First-principles data

At the HSE06-D3(BJ)//r2SCAN+rVV10 level, the reaction Zn(C2H5)2(g) → ZnC2H5* + C2H5* (dissociative adsorption) at two atoms of one trimer (bare As and bare As) on clean GaAs(111)B-2×2 (1.66 nm² cell) (remark: not checked against measurements) shows a reactant adsorption energy (negative if bound) of -0.70 eV and an E_rxn (product vs. separated reactants) of -1.56 eV.
At the r2SCAN+rVV10 level, the etch step *HfCl + HCl(g) → *HfCl-Cl + H (on 1 O), where Cl is shared with Hf (HCl splitting its H-Cl bond; once the site has reacted with 1 HCl) on pristine monoclinic HfO2(-111) (A = 1.31 nm² per surface cell) (remark: not checked against measurements) shows a reactant adsorption energy before reaction (negative means binding) of -0.80 eV.